Calculated properties

amorphous Ti80Sr13Zr7 oxide by DFT-r2SCAN (remark: a learned potential made the glass) -> low-frequency dielectric constant 27.3
La2O3-HfO2-Al2O3 glass (molar ratio 35.1:47.3:17.6) by DFT-r2SCAN (remark: a learned potential made the glass) -> low-frequency dielectric constant 19.1
amorphous Zn42Ga25Sn21Si12 oxide by DFT-r2SCAN (remark: a learned potential made the glass) -> low-frequency dielectric constant 12.5
HfO2-Ta2O5-ZrO2-PbO glass (molar ratio 66.7:9.3:18.6:5.5) by DFT-r2SCAN (remark: a learned potential made the glass) -> low-frequency dielectric constant 20.0
amorphous Al57Hf43 oxynitride with 20% N by DFT-r2SCAN (remark: a learned potential made the glass) -> low-frequency dielectric constant 15.5
amorphous Hf44Zr31Al25 oxynitride with 28% N by DFT-r2SCAN (remark: a learned potential made the glass) -> low-frequency dielectric constant 21.5
TiO2-La2O3-Nb2O5 glass (molar ratio 67.5:17.9:14.6) by DFT-r2SCAN (remark: a learned potential made the glass) -> low-frequency dielectric constant 25.9
ZnO-SnO2-Ga2O3-In2O3 glass (molar ratio 44.3:29.1:13.9:12.7) by DFT-r2SCAN (remark: a learned potential made the glass) -> low-frequency dielectric constant 15.2
SiO2-doped Al2O3 glass (16.5 mol% SiO2) by DFT-r2SCAN (remark: a learned potential made the glass) -> low-frequency dielectric constant 9.14
HfO2-ZrO2-La2O3 glass (molar ratio 63.6:33.8:2.6) by DFT-r2SCAN (remark: a learned potential made the glass) -> low-frequency dielectric constant 22.0
Y2O3-TiO2 glass (38.7 mol% TiO2, balance Y2O3) by DFT-r2SCAN (remark: a learned potential made the glass) -> low-frequency dielectric constant 20.6
Sn0.71Ga0.15In0.14O1.855 glass by DFT-r2SCAN (remark: a learned potential made the glass) -> low-frequency dielectric constant 14.1
Ta2O5-GeO2-TiO2 glass (23.5 mol% GeO2 and 8.4 mol% TiO2, balance Ta2O5) by DFT-r2SCAN (remark: a learned potential made the glass) -> low-frequency dielectric constant 16.1
amorphous Ge19As15Se66 by DFT-r2SCAN (remark: a learned potential made the glass) -> low-frequency dielectric constant 8.62
SnO2-Ga2O3-ZnO glass (molar ratio 77.2:8.7:14.1) by DFT-r2SCAN (remark: a learned potential made the glass) -> low-frequency dielectric constant 15.1
SiO2-Al2O3-P2O5-ZrO2 glass (molar ratio 60.9:24.5:7.9:6.6) by DFT-r2SCAN (remark: a learned potential made the glass) -> low-frequency dielectric constant 4.98
Na2O/TiO2-doped SiO2 glass (7.5 mol% Na2O and 5.4 mol% TiO2) by DFT-r2SCAN (remark: a learned potential made the glass) -> low-frequency dielectric constant 4.85
Se76Ge24 glass by DFT-r2SCAN (remark: a learned potential made the glass) -> low-frequency dielectric constant 7.47
S36Te34Si30 glass by DFT-r2SCAN (remark: a learned potential made the glass) -> low-frequency dielectric constant 7.20
SnO2-ZnO-HfO2 glass (molar ratio 61:20:19) by DFT-r2SCAN (remark: a learned potential made the glass) -> low-frequency dielectric constant 15.8
amorphous Si₀.₄Al₀.₃₁Hf₀.₂₉OxNy (N/(N+O) = 0.1) by DFT-r2SCAN (remark: a learned potential made the glass) -> low-frequency dielectric constant 9.53
amorphous Ta52Ba25Zr15Si8 oxide by DFT-r2SCAN (remark: a learned potential made the glass) -> low-frequency dielectric constant 16.6
SiO2-P2O5-SrO-Al2O3 glass (molar ratio 72.6:8.4:15.6:3.4) by DFT-r2SCAN (remark: a learned potential made the glass) -> low-frequency dielectric constant 5.73
ZnO-SiO2-WO3 glass (molar ratio 62:24:14) by DFT-r2SCAN (remark: a learned potential made the glass) -> low-frequency dielectric constant 9.82